Simulation summary

vdW-DF-cx gives Ba3 Nb1 O9 Sn2 (P$\bar{3}$m1, #164) a D(E) averaged from about 0.4 eV below to about 0.4 eV above E$_F$ of 0.251 states/eV per atom.